Calculated properties

At the optB88-vdW//rev-vdW-DF2 level, CH₃NH(ads) → CH₂NH(ads) + H(ads) on Si-terminated NbSi₂(101̄2) (remark: not checked against measurements) shows a reaction energy with each species adsorbed separately of 0.51 eV.
At the r²SCAN level, an O atom (bonded to 2 In and 2 Ga; 3.30 Å from the defect) at an O vacancy holding one H (charge +1; as H on metal; the missing O was bonded to 2 In and 1 Ga; nearest metals Ga at 1.9 Å, In at 2.2 Å, In at 2.4 Å, Ga at 3.0 Å and Ga at 3.4 Å) in amorphous In-Ga-O with In:Ga = 1:2 (remark: not checked against measurements; a learned potential made the glass; without the cell's charged background, about 0.2 eV higher per unit of positive charge; with the core hole its sign may differ) shows an initial-state O 1s binding energy relative to the average for oxygen in the defect-free film of 0.38 eV and a ΔEB(O 1s, initial state) with respect to the same site in the defect-free cell of 0.14 eV.
At the r²SCAN on r²SCAN+rVV10 geometries level, a freestanding (0001)-oriented α-Al₂O₃ (corundum structure, R3̄c) film 8 cation layers thick (Miller indices referred to a 4.8 × 4.8 × 13.0 Å cell, 1 NH₃ adsorbed per 20 Å² surface cell on each side) (remark: not checked against measurements) shows an E_surf (mean of both faces, relative to the crystal and free NH3 at 0 K) of 0.91 J/m2, an energy relative to bulk corundum (α phase, R3̄c) and isolated NH₃ at 0 K of 139.0 meV per cation and a reaction energy per NH₃ taken up by the bare film (negative if exothermic) of -1.227 eV.
According to HSE06 on r²SCAN geometries, Ni on an interstitial site at the Shockley partial with a 90° angle between Burgers vector and dislocation line in cubic Si in Fd3̄m, No. 227 (Burgers vector 1/6⟨112⟩, line along ⟨110⟩, glide plane (111), core structure: glide set, with the double-period reconstruction, one defect per 15.4 Å of line) (remark: not checked against measurements) has an equilibrium charge state q at the dislocation core for EF = E_VBM + Eg/2 of 0.00 e and a thermodynamically stable defect charge state in bulk, midgap Fermi level of 0.00 e.
According to GGA-PBEsol, random vacancies on the Al sublattice of cubic intermetallic AuAl₂ in Fm3̄m, No. 225 (Al-site fraction 9%, overall site fraction 5.8/100) has a typical nearest-neighbor distance d(Au–Au) of 4.17 Å, a typical interatomic distance from gold to the closest aluminum atom of 2.57 Å and a typical nearest-neighbor distance d(Al–Al) of 2.95 Å.
According to LDA, P42/nmc Hf₀.₅Zr₀.₅O₂ containing 12.5 cation% Al, 6.25 cation% Si and compensating vacancies on 3.12% of O sites (unstressed, disorder represented by a single Hf₁₃Zr₁₃Al₄Si₂O₆₂ quasirandom cell) (remark: not checked against measurements; the tetragonal cell is distorted, and is tetragonal only on average) has a mean high-frequency relative permittivity of 4.91.
At the r²SCAN level, half-Heusler MgCuBi in F-43m (r2SCAN structure) shows a mean Fermi velocity vF of 7.85 ×10⁵ m/s.
At the r²SCAN + Landauer transport level, Al substituting for Co at the Σ3 (112)[1-10] symmetric tilt grain boundary in fluorite CoSi2 (solute concentration per unit boundary area: 0.96 nm⁻²) (remark: this method missed its lab check on pure metals' clean boundaries; may not be converged) shows an added area-specific resistance vs. the undoped boundary of -0.21 fΩ m², a resistance-area product of 1.50 fΩ m², an average electron reflection coefficient of 54.9 % and a conductance per area from the Landauer formula of 0.3656 ×10¹⁵ S/m².
According to r²SCAN, hexagonal gallium nitride GaN in P6₃mc, No. 186 (WZ structure, constant hydrostatic P = 8 GPa, tension ∥ [21̄1̄0], other σij relaxed, σ and ε referenced to the hydrostatic state at P) has a min. phonon freq. (20% tensile strain, small-supercell q-points, excl. Γ acoustic modes, imaginary if < 0) of 2.73 THz.
At the LAK on r²SCAN geometries level, an In atom (with a share of the trapped electrons; neighbours O at 2.10, 2.12, 2.18 and 2.34 Å; nearest metal In at 2.93 Å; 1.58 Å from the defect) at an O vacancy holding one H (charge -1; as H on metal; the missing O was bonded to 2 In, 1 Ga and 1 Zn; nearest metals In at 1.6 Å, In at 2.0 Å, Zn at 2.2 Å, Ga at 3.3 Å and Ga at 3.4 Å) in InGaZnO₄ in the amorphous phase (remark: such values missed their lab check, which had only other elements; a learned potential made the glass; metals trap two of the electrons, and in HSE06 such forms are almost never as stable as charge +1) shows a QCC C_Q for In-115 of 249 MHz and a quadrupolar asymmetry of 0.25.
At the ωB97M(2)//PBE0-D3(BJ) level, the gas-phase reaction ZnH(NEtMe) → ZnH + NEtMe (remark: not checked against measurements) shows a bond dissociation energy at 298 K (as an enthalpy) of 306.5 kJ mol⁻¹.
At the r²SCAN + Kubo-Greenwood on PBEsol geometries level, the amorphous phase of Co₈₀Si₂₀ (melt-quenched, begun with parallel moments, atoms at rest, two spin channels in parallel) (remark: the same calculation in PBEsol missed its lab check on glasses; spin mixing could raise it; this functional tends to overestimate metals' moments; a learned potential made the glass) shows a ρ_res of 105 μΩ cm.
At the harmonic transition-state theory on RPBE//rev-vdW-DF2 level, the reaction Rh(CH2CHCH2)3* → Rh(CH2CHCH2)2* + CH2CHCH2* on Rh(111) precovered with 3.8 NH per nm² (1.57 nm² cell) (remark: any barrier to entering the layer is left out; only an estimate, as no saddle converged; may be too fast, as any rise to the separated fragments isn't counted) shows a log10 of the unblocked reaction probability per gas-surface encounter at 300 °C (no blocking by the layer) of -14.7.
At the transition-state theory on r²SCAN+rVV10 level, the reaction EtOH → OEt* + H* (by O-H scission; EtOH = ethanol) on bare Ru(0001) (1.01 nm² cell, gas at 10 Pa) (remark: this method missed its lab check on sticking probabilities; with estimated vibrations) shows a log10 of the attempt frequency for reaction from the adsorbed state in s⁻¹ at 250 °C of 12.8 and a common logarithm of the forward reaction rate coefficient (per second, from the adsorbed state) at 250 °C of 7.5.
At the B3LYP-D4/C-PCM level, aqueous Nb-O scission with H₂O₂ as the etching species (no O-O cleavage, NbO(OH)₂-ONbO(OH)₂ cluster for Nb₂O₅) (3 additional explicit water molecules, 1 M etchant, pathway in which the metal first binds the incoming group) (remark: this method missed its lab check; the metal has fewer neighbors than in many solids, so may react far more easily than its film; the metal may hold too few waters; ωB97M-V's barriers on metals are below measured ones; forms with a further bridge, which can be much lower, were left out) shows an increase in Gibbs energy at 25 °C across the pair of points setting the barrier in ωB97M-V of 6.4 kJ mol⁻¹.
According to scalar-relativistic r²SCAN, the Pd–Sn pair (neutral atoms, isolated) (lowest-lying electronic state obtained) has an energy of the HOMO with the atoms 0.8 Å apart of -5.34 eV, an energy of the HOMO with the atoms 0.9 Å apart of -5.23 eV, an energy of the HOMO with the atoms 1 Å apart of -5.36 eV, an energy of the HOMO with the atoms 1.1 Å apart of -5.14 eV, an energy of the HOMO with the atoms 1.2 Å apart of -5.00 eV and an energy of the HOMO with the atoms 1.3 Å apart of -4.39 eV.
At the GGA-PBEsol level, cubic intermetallic Li₂PdAl in F4̄3m, No. 216 (remark: not checked against measurements) shows a ρ₀λ product (constant mean free path approximation) of 8.17 ×10⁻¹⁶ Ω m².
At the r²SCAN with HSE06 band edges level, a beryllium substitutional on indium in bixbyite In₂O₃ (Wyckoff 24d, CN = 6 (O), d_avg = 2.19 Å) (remark: the host's gap may be too narrow; the carriers probably lie mostly on the host's atoms; this method missed its lab check) shows a transition level ε(3+/2+) measured from the VBM of 0.54 eV, a transition level ε(3+/2+) measured down from the CBM of 2.07 eV, a transition level ε(2+/+) measured from the VBM of 0.84 eV, a transition level ε(2+/+) measured down from the CBM of 1.77 eV, a transition level ε(+/-) measured from the VBM of 1.39 eV and a transition level ε(+/-) measured down from the CBM of 1.22 eV.
According to rev-vdW-DF2, the reaction NH* + O* → OH* + N* on Al-terminated Al₃Ta(110) has a dTS(N-H), breaking bond of 1.53 Å, a H-O bond length in the transition state (forming bond) of 1.12 Å, an abs(ν_imag) at the TS, rigid slab of 662 1/cm, a Bader charge on the adsorbate in the transition state (net) of -3.03 e and a change in forward activation energy on including zero-point energy of -0.12 eV.
According to r²SCAN+rVV10, a free-standing (100) film of 6 cation layers cut from polar orthorhombic (Pca21) HfO2 (polar axis c, 2×1 cell, bare) (remark: not checked against measurements) has an ECN of cation layer 1 from each surface, averaged over the two sides of 4.9, an ECN of cation layer 2 from each surface, averaged over the two sides of 6.2 and an ECN of cation layer 3 from each surface, averaged over the two sides of 6.5.
According to r²SCAN, N on O's site in HfZrO4 in Pc (polar orthorhombic phase, Hf and Zr in alternate (001) planes, charge +3, on the O site with 2 Zr at 2.04 to 2.16 Å and 1 Hf at 2.13 Å, atom: N with 2 O at 1.45 to 1.46 Å, 1 Zr at 2.18 Å and 2 Hf at 2.19 to 2.78 Å, part of the defect) has a QTAIM atomic charge of N in the ground state of -0.25 e.
According to optB88-vdW//rev-vdW-DF2, detachment of acac from SiH₂ in SiH₂OC(CH₃)(CHC(CH₃)(O))* on Mo(110), with both fragments remaining adsorbed (acac: acetylacetonate) (remark: not checked against measurements) has a reaction energy with each species adsorbed separately of -0.63 eV.
At the transition-state theory on r²SCAN+rVV10 level, the reaction [C5H7O2]* + WCl5 → Cl* + [C5H7O2]WCl4* at a full inhibitor layer of acetylacetone (enol) (bound by Hacac → C5H7O2* + ½ H2; 3.4 per nm²) on clean (100)-oriented TiN surface (in-plane cell area 1.78 nm², pressure of the gas 10 Pa) (remark: not checked against measurements; each molecule is taken to wait as the bound ion; other bonds change too; the adsorbed precursor is ionized, so this holds only at about one per cell; the product can fall back, so it assumes a further step that takes 1 s; with estimated vibrations) shows a log10 of net reaction events per site per second at 250 °C, disregarding competing reactions of -9.1, a log10 of net reaction events per site per second at 400 °C, disregarding competing reactions of -6.9 and a log10 of net reaction events per site per second at 550 °C, disregarding competing reactions of -8.3.
At the rev-vdW-DF2 level, CH₃CHCH₂ on the Co/Si-terminated CoSi(100) surface at an initial Si adatom coverage of 15.4 nm⁻² (lateral cell area: 1.17 nm²) (remark: this method missed its lab check on clean surfaces; the surface itself rearranges) shows a ΔE_ads (negative for stable adsorption) of -1.74 eV and an adsorption energy penalty vs. the clean surface (positive = weaker binding) of -0.42 eV.